Computed values

With GGA-PBEsol, we obtain for LiAgO (Cmmm) (remark: doubtful: the cell and its end members may not have kept one structure) a mixing energy relative to Li₂O and Ag₂O in the P42/mnm structure of -38.79 meV per atom.
Calculations on LiAg3O2 (Amm2) with HISS (remark: doubtful: the cell and its end members may not have kept one structure) yield a mixing energy relative to Li₂O and Ag₂O in the P42/mnm structure of -26.92 meV per atom.